According to DFT-HSE06, K substituting for Rb in RbCu2VS4 (Ama2) (1 in 4) has a substitution energy of 0.14 eV.

According to DFT-HSE06, substitutional Cd on the Cu site in cubic LaNi₄Cu (F4̄3m, no. 216) (substituted fraction x = 1/4) has a substitution energy of -0.68 eV.

According to SevenNet-0 (machine-learned potential), V substituting for W in W2C (Pbcn) (1 in 16) has a substitution energy of -0.65 eV.

At the MS-PBEl level, substitutional Cu on the Ni site in tetragonal MgNiSi (P4/nmm, no. 129) (substituted fraction x = 1/8) shows a density of states within about 0.4 eV of the Fermi level of 0.469 states/eV per atom.

At the DFT-HSE06 level, a (101̄0)-oriented rhombohedral NaClF₂ surface (R3̄m, no. 166) (thickness t = 8.6 Å) shows an ionization potential of 7.98 eV.

At the r2SCAN+SOC level, A15 V3Pd (Pm-3n) shows a density of states within about 0.4 eV of the Fermi level of 1.259 states/eV per atom.

At the MACE-MPA-0 (machine-learned potential) level, tetragonal BaLaBi (I4/mmm, no. 139) shows a bulk modulus of 26 GPa.

According to rev-vdW-DF2, the neutral H interstitial in orthorhombic Au₈Ag₃In₂ (Cmmm, no. 65) (26 atoms/cell) has a density of states within about 0.4 eV of the Fermi level of 0.293 states/eV per atom.